Calculated properties

formula & system & method & remark & average phonon-defect scattering rate at 2 THz due to the mass difference only [ns⁻¹] & average phonon-defect scattering rate at 3 THz due to the mass difference only [ns⁻¹] & average phonon-defect scattering rate at 4 THz due to the mass difference only [ns⁻¹] & average phonon-defect scattering rate at 6 THz due to the mass difference only [ns⁻¹] & average phonon-defect scattering rate at 8 THz due to the mass difference only [ns⁻¹] & average phonon-defect scattering rate at 12 THz due to the mass difference only [ns⁻¹] \\
\hline
4H-silicon carbide & Co_Si defect, 4H structure, h site of the Si sublattice, defect charge +1, 1 × 10^20 defects per cm³, scattering by free carriers omitted & r²SCAN + T-matrix and Boltzmann transport & this method missed its lab check on dopants that give free carriers & 0.094 & 0.56 & 2.3 & 30 & 120 & 49 \\